Computed values

Crystal, Space group, Case, Theory, Volume [A^3/atom]
CaCdSn2, Amm2, -, PET-MAD-S 1.6 (machine-learned potential), 28.1
Cu2Sc2S3Se, C2, at 0.5 GPa, GGA-PBEsol, 20.9